DFT results

According to rev-vdW-DF2, the surface reaction cyclo[CH$_2$CH$_2$CH$_2$CH$_2$CHCH](ads) → cyclo[CH$_2$CH$_2$CH$_2$CHCHCH](ads) + H(ads) on Mo(110) (remark: this method missed its lab check) has an activation barrier relative to the adsorbed reactant of 0.21 eV and a TS energy vs. gas-phase reactant of -1.53 eV.

At the r²SCAN+rVV10//rev-vdW-DF2 level, CH$_3$C(CH)C(CH$_2$)(CH$_3$)O* → CH$_3$C(C)C(CH$_2$)(CH$_3$)O* + H* on Ru(0001) (remark: the same calculation in rev-vdW-DF2 missed its lab check) shows an activation barrier relative to the adsorbed reactant of 0.09 eV.

According to rev-vdW-DF2, CH$_3$CHCH* → CH$_3$CCH* + H* on Rh(111) (remark: this method missed its lab check) has an activation barrier relative to the adsorbed reactant of 0.23 eV.

According to r²SCAN+rVV10//rev-vdW-DF2, SiH$_2$OC(CH$_3$)(CHC(CH$_3$)(O))* → SiH$_2$* + acac* on Ir(111) (acac: acetylacetonate) (remark: the same calculation in rev-vdW-DF2 missed its lab check; a pose with a barely broken bond is lower; only an estimate, as no saddle converged; further bonds break past the saddle; the top lies below the separated reactants or products) has an activation barrier relative to the adsorbed reactant of 0.06 eV.

At the r²SCAN+rVV10//rev-vdW-DF2 level, AlClI(a) → AlI(a) + Cl(a) on NiAl(110)-Al/Ni (remark: the same calculation in rev-vdW-DF2 missed its lab check) shows an activation barrier relative to the adsorbed reactant of 0.47 eV.